DFT results

Task: estimate the B3LYP result for Rb2SiH6 in Fm-3m, #225 (lattice fixed to that of Cs2SiH6).
Answer: theoretical VBM–CBM gap 3.49 eV

Task: estimate the DD-r²SCANH result for AlGaSb2O8 in P2, #3 (+1% (001) biaxial strain, out-of-plane dimension fixed).
Answer: theoretical VBM–CBM gap 4.67 eV

Task: estimate the PBE0 result for SrSe2 in C2/c, #15.
Answer: theoretical VBM–CBM gap 2.21 eV

Task: estimate the r²SCAN+D3(BJ)-ATM result for SrInGaSnO6 in R3, #146.
Answer: theoretical VBM–CBM gap 2.36 eV

Q: What does GW (G0W0 from HSE06) give for gallium(III) telluride (Ga2Te3) in Cm, #8?
A: The theoretical VBM–CBM gap is 1.13 eV.
In experiments on Ga2Te3 (defect zincblende, F-43m), the band gap is 1.35 eV.

Task: estimate the HSE06 result for Ga2Al2P3Sb in R3m, #160 (lattice fixed to that of Ga2Al2P3As).
Answer: theoretical VBM–CBM gap 0.63 eV

Q: What does HISS give for In2Ga5P3Bi4 in R3m, #160 (lattice fixed to that of In2Ga5P3Sb4)?
A: The theoretical VBM–CBM gap is 0.00 eV.

Q: What does PBEsol+DMFT give for monoclinic aluminum niobate?
A: The theoretical VBM–CBM gap is 4.78 eV.

Task: estimate the r²SCAN0 result for cesium nitrate (CsNO3) in Pmmn, #59 (+2% (100) biaxial strain).
Answer: theoretical VBM–CBM gap 6.34 eV

Q: What does PBE0-1/3 give for Hf3ZrO8 in P-4m2, #115 (-1.5% (100) biaxial strain)?
A: The theoretical VBM–CBM gap is 7.54 eV.

Q: What does BEEF-vdW give for LaAuSe2 in Pnnm?
A: The theoretical VBM–CBM gap is 1.83 eV.

Task: estimate the HSE06 result for In4PAs3 in P-4m2, #115.
Answer: theoretical VBM–CBM gap 0.62 eV

Task: estimate the HSE06+D3 result for alpha-oxygen (O) (at a pressure of 1.5 GPa).
Answer: theoretical VBM–CBM gap 3.85 eV

Task: estimate the r²SCAN+rVV10+SOC result for GaScSeTe2 in R-3m.
Answer: theoretical VBM–CBM gap 0.00 eV

Q: What does PBEsol+DMFT give for PtNiCuAl3 in P4mm, #99?
A: The theoretical VBM–CBM gap is 0.00 eV.

Q: What does r²SCAN+SOC give for Ir5Pt3 in P4/mmm, #123 (at a pressure of 2.5 GPa)?
A: The theoretical VBM–CBM gap is 0.00 eV.

Q: What does HSE06 give for CdMg2S2O in Cm, #8?
A: The theoretical VBM–CBM gap is 1.73 eV.

Task: estimate the HSE06 result for SnGeSi6 in Cm, #8.
Answer: theoretical VBM–CBM gap 0.78 eV

Q: What does r²SCAN+SOC give for Si4GeSn3 in Pmm2, #25 (-0.8% (010) biaxial strain) (remark: doubtful: the gap is so narrow that the bands may be crossed or inverted)?
A: The theoretical VBM–CBM gap is 0.08 eV.

Task: estimate the PBEsol result for LiCaN in P42/mmc, #131.
Answer: theoretical VBM–CBM gap 1.16 eV

Q: What does HSE06 give for SrCaPb2TeSeS2 in Pm?
A: The theoretical VBM–CBM gap is 2.17 eV.

Q: What does HISS give for In3Al3P5As in Cm, #8 (lattice fixed to that of In3Al3P5Sb)?
A: The theoretical VBM–CBM gap is 2.53 eV.

Q: What does LDA give for germanium selenide (GeSe) in R-3m, #166 (+1.2% shear, axes [1-100] and [11-20])?
A: The theoretical VBM–CBM gap is 0.00 eV.
Experiment gives unstrained GeSe (orthorhombic) a band gap of 1.2 eV (approximate value).

Q: What does revPBE0 give for Li2RuZnC6N6 in Fm-3m, #225?
A: The theoretical VBM–CBM gap is 4.56 eV.